Computed values

We ran r2SCAN with semicore states on an O atom (bonded to 2 Ga and 1 Zn at 1.89 to 1.97 Å) in low-density amorphous InGaZnO₄ (5.53 g/cm³) (pristine, quenched model 7) (remark: such values missed their lab check; a learned potential made the glass) and found that its NQCC C_Q for ¹⁷O is 5.08 MHz.

When Ru [P63/mmc] (in uniaxial strain normal to (10-10), lateral lattice held) is calculated with r2SCAN (remark: not checked against measurements; in r2SCAN an instability sets in before the peak), the ideal strength with lateral strains fixed at zero (first peak in true stress) is 49.4 GPa, the ε_eng at peak tensile stress is 19.4 % and the ideal strength divided by the uniaxial-strain modulus is 0.082.

We ran HSE06-D3(BJ)//r2SCAN+rVV10 on the reaction HfCp(NMe2)3 → Hf(C5H5)(NMe2)2* + NMe2* (opening one of the surface's Si-O bonds; HfCp(NMe2)3 = (cyclopentadienyl)tris(dimethylamido)hafnium) on dehydrated amorphous SiO₂ with 1.4 free OH groups per nm² and strained, exposed Si atoms (in-plane cell area 1.45 nm²) (remark: r2SCAN+rVV10 missed its lab check on barriers; a lower path may exist; an unconfirmed saddle; one patch of a glass that a learned potential made; the adsorbed molecule has a nearly broken bond; the slab has a lower form) and found that its ΔE‡ (from the adsorbed state) is 1.25 eV.

When Sn on Hf's site next to a vacancy of O in monoclinic HfO2 [P21/c] (charge +2, on the O site with 3 Hf at 2.04 to 2.14 Å) is calculated with r2SCAN (remark: such values missed their lab check, which had only other elements; the frozen core may make Hf's shifts 10 to 20% too large), the initial-state shift in Hf 4f core-electron binding energy (ΔCEBE) from its perfect-crystal value, for a single atom 2.9 Å from the defect center is 0.49 eV, the hafnium 4f initial-state core-level shift (CLS) in binding energy with respect to the pristine crystal, for the one atom with the lower value among 2 inequivalent types 3.3 Å from the center of the defect is 0.48 eV and the initial-state Hf 4f core-level binding energy shift relative to the pristine crystal for an atom 3.3 Å from the defect center (higher value of 2 inequivalent site types at that distance) is 0.60 eV.

When an S atom (bonded to H and C, and to 2 Mo of the surface) of intact adsorbed MeSH on pristine Mo(110) (adsorption density 0.89 nm⁻²) is calculated with PBEsol ΔSCF on r2SCAN+rVV10 geometries (remark: not checked against measurements; at best metastable, as a reacted form is lower), the core-level S 2p3/2 binding-energy shift (relative to S bonded to H and C in gaseous MeSH, after adding the adsorbate-free surface's work function) is -0.66 eV.

When a β-Ga₂O₃(-201) slab in vacuum (6 cation layers, bulk space group C2/m) (indexing cell 12.2 × 3.0 × 5.8 Å, surface cell 2×1, HF coverage per face: 4 per 45 Å²) is calculated with r2SCAN+rVV10 (remark: not checked against measurements), the mean Bader charge of the cations in cation layer 1, counted inward from the surface and averaged over the two faces is 2.04 e, the mean Bader charge of the cations in cation layer 2, counted inward from the surface and averaged over the two faces is 1.96 e and the mean Bader charge of the cations in cation layer 3, counted inward from the surface and averaged over the two faces is 1.95 e.

We ran PBEsol on the band of the bend of GeH bonded to Ge and two Si (2 modes per cell) at the reacting site after the step Si2H6(g) → Si2H5* + H* (at two bonded surface atoms (bare Ge and bare Ge)) on otherwise H-covered Si(110) (1.3 nm² cell) (remark: the product may have lower forms) and found that its intensity-weighted ⟨ν̃_harm⟩ is 547 1/cm.

When an isolated pair of neutral Ne and V atoms (lowest electronic state found, the interaction energy over the bare nuclei's repulsion) is calculated with scalar-relativistic r2SCAN (remark: not checked against measurements), the Coulomb screening factor for atoms 0.4 Å apart is 0.121, the Coulomb screening factor for atoms 0.45 Å apart is 0.0969, the Coulomb screening factor for atoms 0.5 Å apart is 0.0773 and the Coulomb screening factor for atoms 0.6 Å apart is 0.0505.

We ran r2SCAN+rVV10 on the reaction MoCl5 → MoCl4* + Cl* at a full inhibitor layer of iodoethane (bound by EtI + H* → C2H5* + HI; 4.5 per nm²), less one molecule per cell, on amorphous Al₂O₃ with 7.2 OH/nm² (in-plane cell area 1.11 nm²) (remark: an unconfirmed saddle; one patch of a glass that a learned potential made; the slab has a lower form) and found that its length of the reacting Mo–O bond in the transition-state structure is 3.08 Å, its length of the reacting Cl–Al bond in the transition-state structure is 4.31 Å, its length of the reacting Mo–Cl bond in the transition-state structure is 2.23 Å and its length of the reacting O–Al bond in the transition-state structure is 1.74 Å.